First-principles data

When the (001) surface plane of orthorhombic Pd₈InSn₂ (space group Immm) (thickness t = 12.1 Å) is calculated with DFT (r2SCAN), the density of states N(E) averaged over approximately E_F ± 0.2 eV is 0.353 states/eV per atom. When the (100) surface plane of tetragonal Ti₂Co (space group I4/mcm) (thickness t = 11.6 Å) is calculated with hybrid DFT (HSE06), the density of states N(E) averaged over approximately E_F ± 0.2 eV is 0.671 states/eV per atom.